First-principles data

Crystal, Symmetry, Method, Hole mass (at 6° from c) [m_e], Hole mass (along b) [m_e], Hole mass (at 6° from the normal to the bc plane) [m_e]
Sr2PdUO6, C2/m, r²SCAN, 1.5, 2.9, 8.1